First-principles data

LiMnPaSe4 [Imma] by r²SCAN+rVV10 → abs(m$_{spin}$) on Mn (SOC) 4.33 μ_B
La$_2$FeIr$_3$As$_4$ [No. 115] by DFT-r2SCAN → abs(m$_{spin}$) on Fe (SOC) 2.84 μ_B
MnPdPt2 [P4/mmm] by DFT-r2SCAN → abs(m$_{spin}$) on Mn (SOC) 4.07 μ_B, abs(m$_{spin}$) on Pd (SOC) 0.23 μ_B, abs(m$_{spin}$) on Pt (SOC) 0.21 μ_B, net spin moment with SOC 4.66 μB per formula unit
NiPt$_9$Zn$_2$ [No. 123] by DFT-r2SCAN → abs(m$_{spin}$) on Ni (SOC) 0.97 μ_B
PbCrTcO$_6$ [No. 149] by DFT-r2SCAN → abs(m$_{spin}$) on Cr (SOC) 2.06 μ_B, abs(m$_{spin}$) on Tc (SOC) 0.42 μ_B, net spin moment with SOC 3.00 μB per formula unit
PbYbCuSe$_3$ [No. 63] by DFT-r2SCAN → abs(m$_{spin}$) on Yb (SOC) 0.45 μ_B
ScHfCoCu [F-43m] by DFT-r2SCAN → abs(m$_{spin}$) on Sc (SOC) 0.19 μ_B, abs(m$_{spin}$) on Hf (SOC) 0.19 μ_B, abs(m$_{spin}$) on Co (SOC) 1.34 μ_B, net spin moment with SOC 0.49 μB per formula unit
FeMoSbO6 [P42nm] by r²SCAN+U → abs(m$_{spin}$) on Fe (SOC) 3.39 μ_B, abs(m$_{spin}$) on Mo (SOC) 0.57 μ_B
Rb$_3$Pa$_2$UN$_6$ [No. 12] by DFT-r2SCAN → abs(m$_{spin}$) on U (SOC) 0.83 μ_B, net spin moment with SOC 0.92 μB per formula unit
PaU$_2$PuAs$_4$ [No. 10] by DFT-r2SCAN → abs(m$_{spin}$) on Pa (SOC) 0.61 μ_B, abs(m$_{spin}$) on U (SOC) 2.13 μ_B, abs(m$_{spin}$) on Pu (SOC) 4.67 μ_B, net spin moment with SOC 1.06 μB per formula unit
KIn2NpCl6 [R3] by r²SCAN+rVV10 → abs(m$_{spin}$) on Np (SOC) 3.54 μ_B, net spin moment with SOC 3.88 μB per formula unit
MnFeSn$_4$ [No. 97] by DFT-r2SCAN → abs(m$_{spin}$) on Mn (SOC) 3.42 μ_B, abs(m$_{spin}$) on Fe (SOC) 2.64 μ_B
Ta$_4$CrMn [No. 123] by DFT-r2SCAN → abs(m$_{spin}$) on Cr (SOC) 0.39 μ_B, net spin moment with SOC 0.28 μB per formula unit
Ca$_2$CoPoO$_6$ [No. 14] by r²SCAN+U → abs(m$_{spin}$) on Co (SOC) 2.58 μ_B
NaHgMnCl$_6$ [No. 15] by r²SCAN+U+rVV10 → abs(m$_{spin}$) on Mn (SOC) 3.79 μ_B
VOTe [No. 59] by r²SCAN+rVV10 → abs(m$_{spin}$) on V (SOC) 1.39 μ_B, abs(m$_{spin}$) on Te (SOC) 0.17 μ_B, net spin moment with SOC 1.56 μB per formula unit
Fr$_4$CoO$_4$ [No. 12] by r²SCAN+U+rVV10 → abs(m$_{spin}$) on Co (SOC) 2.15 μ_B
TlPu$_2$I$_6$ [No. 162] by r²SCAN+rVV10 → abs(m$_{spin}$) on Pu (SOC) 5.13 μ_B, net spin moment with SOC 10.73 μB per formula unit
Rb$_2$LaOsO$_6$ [No. 225] by DFT-r2SCAN → abs(m$_{spin}$) on Os (SOC) 0.34 μ_B, net spin moment with SOC 0.79 μB per formula unit
K4GdNp3O12 [C2/m] by r²SCAN+U → abs(m$_{spin}$) on Gd (SOC) 6.81 μ_B, net spin moment with SOC 8.87 μB per formula unit
CaBe2Ge2-type GdIr$_2$Si$_2$ by DFT-r2SCAN → abs(m$_{spin}$) on Gd (SOC) 7.05 μ_B
Rb$_4$IO$_6$ [No. 167] by DFT-r2SCAN → abs(m$_{spin}$) on O (SOC) 0.15 μ_B, net spin moment with SOC 1.00 μB per formula unit
cubic Tl2CdMnF6 [Fm-3m] by r²SCAN+U → abs(m$_{spin}$) on Mn (SOC) 4.24 μ_B
RbNaOs2O8 [C2/m] by DFT-r2SCAN → abs(m$_{spin}$) on Os (SOC) 0.30 μ_B
Ta$_2$CoNi$_6$ [No. 12] by DFT-r2SCAN → abs(m$_{spin}$) on Co (SOC) 0.83 μ_B
MgNiPt6 [P4/mmm] by DFT-r2SCAN → abs(m$_{spin}$) on Ni (SOC) 0.98 μ_B
rhombohedral NaIn2UI6 [R3] by r²SCAN+U → abs(m$_{spin}$) on U (SOC) 2.75 μ_B, net spin moment with SOC 2.90 μB per formula unit
KAgNpTe$_3$ [No. 63] by r²SCAN+rVV10 → abs(m$_{spin}$) on Np (SOC) 3.18 μ_B
Tl3PbU3Se8 [R-3m] by r²SCAN+rVV10 → abs(m$_{spin}$) on U (SOC) 2.09 μ_B, net spin moment with SOC 6.65 μB per formula unit
half-Heusler MnCoSb by DFT-r2SCAN → abs(m$_{spin}$) on Mn (SOC) 3.68 μ_B, abs(m$_{spin}$) on Co (SOC) 0.52 μ_B, net spin moment with SOC 3.12 μB per formula unit
Fe2TiSn [P4/mmm] by DFT-r2SCAN → abs(m$_{spin}$) on Fe (SOC) 2.76 μ_B, abs(m$_{spin}$) on Ti (SOC) 0.82 μ_B, net spin moment with SOC 4.24 μB per formula unit
MgTaFe$_4$ [No. 216] by DFT-r2SCAN → abs(m$_{spin}$) on Ta (SOC) 0.90 μ_B, abs(m$_{spin}$) on Fe (SOC) 2.28 μ_B, net spin moment with SOC 7.17 μB per formula unit